BLYP run on Pd₂AsTe (No. 187) finished: volume = 21.8 Å³/atom
DFT (PBEsol) run on FeCu2Ga (P4/mmm) finished: isotropic Young's modulus in the Voigt–Reuss–Hill (VRH) scheme = 196.3 GPa, elastic constant C11 = 226.7 GPa, elastic constant C12 = 146.3 GPa, elastic constant C13 = 130.1 GPa, elastic constant C33 = 239.4 GPa, elastic constant C44 = 98.57 GPa
hybrid DFT (HSE06) run on Ga₂Ni₃Sc (No. 194), -3% strain applied along the [0001] axis finished: D(E) averaged from about 0.4 eV below to about 0.4 eV above E_F = 0.330 states/eV per atom, strain energy = 6.303 meV/atom, uniaxial stress σ (positive in tension) = -5.436 GPa
MACE-MPA-0 (machine-learned potential) run on PtPd₃Y₄ (No. 123) finished: formation energy per atom = -0.97 eV/atom
DFT (r2SCAN) run on Sn₂NiCuAg₄ (No. 6), ε = +1% along [100], all other strain components zero finished: theoretical E_g = 0.00 eV
MACE-MPA-0 (machine-learned potential) run on Mo₄WNb₃ (No. 123) finished: G_VRH = 92.12 GPa, isotropic Young's modulus in the Voigt–Reuss–Hill (VRH) scheme = 249.0 GPa, elastic constant C11 = 507.6 GPa, elastic constant C12 = 162.4 GPa, elastic constant C13 = 165.5 GPa, elastic constant C33 = 513.7 GPa
DFT (PBEsol) run on TiVF6 (I4/mmm), on the lattice of ZrVF6 finished: largest atomic spin magnetic moment = 2.355 μB
DFT (PBEsol) run on Ag₃La₃Si₂Ge (No. 189) finished: G_VRH = 38.01 GPa, isotropic Young's modulus in the Voigt–Reuss–Hill (VRH) scheme = 98.45 GPa, elastic constant C11 = 109.6 GPa, elastic constant C12 = 52.49 GPa, elastic constant C13 = 66.70 GPa, elastic constant C33 = 142.1 GPa
DFT (LDA) run on FeCr₃Nb₂ (No. 166) finished: D(E) averaged from about 0.2 eV below to about 0.2 eV above E_F = 1.610 states/eV per atom, largest atomic spin magnetic moment = 0.000 μB
PET-OMAD-S (machine-learned potential) run on La3Pt3Bi4 (I-43d), +2% biaxial strain in the (001) plane finished: strain energy = 6.416 meV/atom, half-trace of the in-plane stress tensor (compression negative) = 1.935 GPa
DFT (r2SCAN) run on PbMg₂F₆ (No. 162) finished: elastic constant C33 = 90.63 GPa, elastic constant C44 = 40.93 GPa, ν_H = 0.321, longitudinal acoustic velocity (polycrystalline average) = 4.907 km s⁻¹, transverse acoustic velocity v_T in polycrystalline form = 2.522 km s⁻¹, Θ_D (elastic) = 350.3 K
DFT (r2SCAN) run on H₆FeO₃F₃ (No. 160) (remark: not the ground state; doubtful) finished: electron band mass = 9.08 m0